Simulation summary

Within DFT-HSE06, FeCoF$_4$ (Cmmm) (ε = -2.4% along [010], all other strain components zero) is found to have a highest spin moment of any atom of 3.727 μB.
Within AM05, MnZnSe2 (P3m1) (-2.4% biaxial strain in the (11-20) plane, other dimensions held) is found to have a highest spin moment of any atom of 4.613 μB, a total energy per atom referenced to zero strain of 11.72 meV/atom and an average in-plane stress (tensile positive) of -3.354 GPa.
Within DFT-PBEsol, Fe$_3$Co$_2$ (I4/mmm) (+2.25% biaxial (001) strain at constant perpendicular cell length) is found to have a highest spin moment of any atom of 2.755 μB and an average in-plane stress (tensile positive) of 9.666 GPa.
LiCu$_2$CoF$_7$ (C2/c) was studied in PBE+U, where its highest spin moment of any atom equals 2.850 μB.
Within DFT-PBE, Sr2ZrRuO6 (P4/mmm) (remark: doubtful) is found to have a highest spin moment of any atom of 1.097 μB.
Within DFT-PBEsol, BiFeTa$_2$O$_8$ (Cm) is found to have a highest spin moment of any atom of 3.972 μB.
rhombohedral BiFeO$_3$ (R3c) ((0001) in-plane biaxial strain of +3%) was studied in PBE+U, where its highest spin moment of any atom equals 3.826 μB. In the lab, unstrained BiFeO3 (perovskite, R3c) shows an ordered moment of 3.7 μB (for Fe, neutron diffraction).
tavorite LiHFePO$_5$ (ferromagnetic configuration) was studied in DFT-PBE, where its highest spin moment of any atom equals 4.107 μB.
Within DFT-PBEsol, HfVTi2O8 (P2) (on the lattice of HfZrTi2O8) is found to have a highest spin moment of any atom of 0.906 μB.
Cr$_9$GaGeSi (Pmm2) was studied in DFT-PBE, where its highest spin moment of any atom equals 0.000 μB.
Within DFT-HSE06, K3NaCrCl6 (R-3m) is found to have a highest spin moment of any atom of 3.696 μB.
Within DFT-PBE, CdMnTe$_2$ (Cm) ((001) in-plane biaxial strain of +1.5%) is found to have a highest spin moment of any atom of 4.183 μB, a directional harmonic mean hole mass ⟨1/m$_h$*⟩⁻¹ of 0.320 m_e, a total energy per atom referenced to zero strain of 3.226 meV/atom and an average in-plane stress (tensile positive) of 0.995 GPa.
Eu$_2$Co$_4$Si$_3$Ge (P4mm) was studied in PBE+U, where its highest spin moment of any atom equals 6.690 μB.
Within rVV10, MnCl$_2$ (C2/m) ((001) in-plane biaxial strain of -2.4%) is found to have a highest spin moment of any atom of 4.313 μB, a total energy per atom referenced to zero strain of 6.337 meV/atom and an average in-plane stress (tensile positive) of -1.921 GPa.
Within rev-vdW-DF2, CsMoIn$_2$F$_6$ (Fm-3m) is found to have a highest spin moment of any atom of 2.483 μB.
Within r2SCAN+rVV10, Cr$_2$GeO$_4$F$_2$ (Pnma) (fixed V$_2$GeO$_4$F$_2$ cell) is found to have a highest spin moment of any atom of 2.394 μB.